DFT results

[PBEsol+U] Gd3AlC (Pm-3m), (001)-plane biaxial strain: -3.6%: atomic volume = 22.2 A^3/atom
[HSE] PdAgO2 (Pmmm): atomic volume = 13.6 A^3/atom